Compound & Symmetry & Functional & Resistivity times mean free path along worst axis [×10⁻¹⁶ Ω m²] \\
\hline
monoclinic ScAg$_8$Zn$_2$ & C2/m & r²SCAN & 19.3 \\
tetragonal La$_2$Ni$_4$GaSn$_3$ & P$\bar{4}$m2 & r²SCAN & 25.7 \\